First-principles data

Calculations on the zirconium titanium arsenide ZrTiAs in I4/mmm with GGA-PBEsol yield a near-Fermi-level density of states (DOS, window half-width ≈ 0.2 eV) of 0.539 states/eV per atom.
Calculations on the (100) face of Rh3GeBi2 in Cmc21 (17.4 Å thick) with HSE yield a near-Fermi-level density of states (DOS, window half-width ≈ 0.2 eV) of 0.460 states/eV per atom.
With GGA-PBEsol, we obtain for the (110) face of Hf-Zr-Ru-Co compound HfZrRuCo in F-43m (4.5 Å thick) a near-Fermi-level density of states (DOS, window half-width ≈ 0.2 eV) of 0.816 states/eV per atom and a max. atomic spin moment ms of 0.000 Bohr magnetons.
Calculations on the (100) face of iridium zinc boride Ir2Zn2B in P4/mbm (11.3 Å thick) with GGA-PBEsol (remark: doubtful) yield a near-Fermi-level density of states (DOS, window half-width ≈ 0.2 eV) of 0.424 states/eV per atom.
Calculations on the (010) face of palladium gold antimonide Pd6AuSb2 in C2/m (4.1 Å thick) with rev-vdW-DF2 yield a near-Fermi-level density of states (DOS, window half-width ≈ 0.2 eV) of 0.581 states/eV per atom.
With rMS-RPBEl, we obtain for the (100) face of Mg-Ti-Ir-Pt compound MgTiIrPt in I-4m2 (4.1 Å thick) a near-Fermi-level density of states (DOS, window half-width ≈ 0.2 eV) of 0.626 states/eV per atom.
Calculations on the (100) face of zirconium cobalt silicide ZrCoSi in Pnma (9.6 Å thick) with r²SCAN+rVV10 yield a near-Fermi-level density of states (DOS, window half-width ≈ 0.2 eV) of 0.587 states/eV per atom.
With HSE, we obtain for the (110) face of La-Cu-Zn compound La5Cu4Zn in P4/mmm (5.1 Å thick) a near-Fermi-level density of states (DOS, window half-width ≈ 0.2 eV) of 0.882 states/eV per atom.
Calculations on a (010) film of Au3In5Sn (about 14 Å thick ({110} on the underlying cubic axes), with Sb for the outermost In) with r²SCAN (remark: doubtful) yield a near-Fermi-level density of states (DOS, window half-width ≈ 0.2 eV) of 0.343 states/eV per atom.
With HSE, we obtain for the (100) face of europium carbide EuC2 in I4/mmm (9.5 Å thick) a near-Fermi-level density of states (DOS, window half-width ≈ 0.2 eV) of 0.288 states/eV per atom, a spin polarization ratio near the Fermi energy of 75.63 % and a max. atomic spin moment ms of 6.831 Bohr magnetons.
Calculations on CeTiGe in P4/nmm with rMS-RPBEl yield a near-Fermi-level density of states (DOS, window half-width ≈ 0.2 eV) of 1.697 states/eV per atom, a spin polarization ratio near the Fermi energy of 53.05 % and a max. atomic spin moment ms of 0.820 Bohr magnetons.
With GGA-PBEsol, we obtain for a (101) slab of Ti-Ta-Mn compound Ti3TaMn2 (thickness ≈ 11 Å, indices referred to the ordered cell, Cu substituted for the outermost Mn) a near-Fermi-level density of states (DOS, window half-width ≈ 0.2 eV) of 1.005 states/eV per atom.
With MS1, we obtain for the (110) face of Ti-Zn-Al compound Ti2ZnAl in P4/mmm (5.9 Å thick) a near-Fermi-level density of states (DOS, window half-width ≈ 0.2 eV) of 1.123 states/eV per atom.
With v2-sregTM, we obtain for the (110) face of half-Heusler BiPdYb (9.4 Å thick) a near-Fermi-level density of states (DOS, window half-width ≈ 0.2 eV) of 0.764 states/eV per atom.
With GGA-PBEsol, we obtain for the titanium nickel germanide TiNiGe2 in P4/nmm a near-Fermi-level density of states (DOS, window half-width ≈ 0.2 eV) of 0.753 states/eV per atom.
Calculations on alpha-Np with LDA+SOC yield a near-Fermi-level density of states (DOS, window half-width ≈ 0.2 eV) of 2.223 states/eV per atom.
With GGA-PBEsol, we obtain for a (001) slab of Rh-Pd compound Rh4Pd (parent-cubic {110} orientation, thickness of about 14 Å, with replacement of the outermost rhodium by cobalt) a near-Fermi-level density of states (DOS, window half-width ≈ 0.2 eV) of 1.566 states/eV per atom, a spin polarization ratio near the Fermi energy of -10.63 % and a max. atomic spin moment ms of 2.018 Bohr magnetons.
Calculations on the Mg-Sc-Rh compound Mg4ScRh5 in P4/mmm with GGA-PBEsol (remark: doubtful) yield a near-Fermi-level density of states (DOS, window half-width ≈ 0.2 eV) of 0.575 states/eV per atom.
Calculations on the Hf-Zr-In compound Hf2ZrIn3 in Cmmm with r²SCAN yield a near-Fermi-level density of states (DOS, window half-width ≈ 0.2 eV) of 0.558 states/eV per atom.
Calculations on the Hf-Rh-Pd-Sn compound HfRhPdSn in F-43m with HSE yield a near-Fermi-level density of states (DOS, window half-width ≈ 0.2 eV) of 0.439 states/eV per atom and an average band velocity magnitude at EF of 5.161 10⁵ m/s.
Calculations on the (110) face of Zr-Au-Ga compound ZrAu2Ga in Fm-3m (7.0 Å thick) with GGA-PBEsol (remark: doubtful) yield a near-Fermi-level density of states (DOS, window half-width ≈ 0.2 eV) of 0.709 states/eV per atom.
With PBEsol+SOC, we obtain for the Fe-Pt-Pd-Ni compound Fe5PtPdNi3 in P4mm a near-Fermi-level density of states (DOS, window half-width ≈ 0.2 eV) of 0.733 states/eV per atom, a max. atomic spin moment ms of 2.735 Bohr magnetons and a magnitude of the largest atomic orbital magnetic moment of 0.053 Bohr magnetons.
Calculations on the (110) face of Ta-Pt compound TaPt8 in I4/mmm (11.8 Å thick) with WC yield a near-Fermi-level density of states (DOS, window half-width ≈ 0.2 eV) of 0.994 states/eV per atom.
With rMS-RPBEl, we obtain for the (111) face of Fe in Fm-3m (5.9 Å thick) a near-Fermi-level density of states (DOS, window half-width ≈ 0.2 eV) of 1.345 states/eV per atom and a spin polarization ratio near the Fermi energy of -75.76 %.